Task: estimate the SCAN result for W3Ti2C2N3 [P-6m2].
Answer: calculated band gap 0.00 eV

Task: estimate the PBEsol+DMFT result for Mn3Mg2O8 [P6_3mc].
Answer: largest lasting magnetic moment of any d shell in the paramagnetic regime 2.943 Bohr magnetons and highest instantaneous on-site magnetic moment of the d electrons 3.140 Bohr magnetons

Q: What does SevenNet-0 (machine-learned potential) give for Zn3MgSe2Te2 [P3m1]?
A: The minimum optical phonon frequency ω_min at the Γ point (imaginary modes negative) is 32.51 1/cm.

Q: What does HSE06 give for Ca2OTe [I-42d]?
A: The calculated lowest direct bandgap is 3.571 eV.